DFT results

Calculations on Ca3RhN3 (P63/m) with r2SCAN yield a density of 3.87 g/cm³, an energy above competing phases of 53 meV/atom, a cohesive energy of 4.47 eV/atom and a states at Fermi level of 0.53 per eV per atom.